DFT results

At the LDA on r2SCAN+rVV10 geometries level, a vacuum-separated HfO2 (101) slab containing 3 cation planes and constructed from the tetragonal structure (space group P42/nmc) (clean slab, indexed to a 3.6 × 3.6 × 5.2 Å bulk cell) (remark: not checked against measurements) shows a surface energy per unit area (mean of both faces) of 1.5 J/m2, a total energy relative to the bulk m-phase (P21/c) of 797.5 meV per cation, a parent-crystal ΔE vs. bulk monoclinic (P21/c) of 114.6 meV per cation and a size of the vacuum-level shift from one face to the other of 0.00 eV.